First-principles data

formula & method & precursor complex binding energy [kJ mol⁻¹] & energy barrier of the insertion reaction [kJ mol⁻¹] & reaction energy ΔE [kJ mol⁻¹] \\
\hline
H$_{3}$SiH$_{2}$Si–F bond insertion by Al(CH$_{3}$) & CCSD(T) at the basis limit & 8.03 & 11.68 & -191.25 \\